DFT results

NiZr(BO3)2 (R-3) by r²SCAN+U → mass density 4.55 g/cm³, formation energy ΔE_cp relative to the most competing phases 13 meV/atom
monoclinic Ca₁₃Li₂Ge₁₈N₃₂ (C2) by DFT (r2SCAN) → mass density 4.47 g/cm³, formation energy ΔE_cp relative to the most competing phases 99 meV/atom, cohesive energy per atom 4.53 eV per atom
IrB (P-6m2) by DFT (r2SCAN) → mass density 15.67 g/cm³, formation energy ΔE_cp relative to the most competing phases 46 meV/atom, cohesive energy per atom 6.87 eV per atom, DOS(E_F) 0.41 per eV per atom
Mg3ZnIn8S16 (P2/m) by DFT (r2SCAN) → mass density 4.21 g/cm³, formation energy ΔE_cp relative to the most competing phases 18 meV/atom, cohesive energy per atom 3.58 eV per atom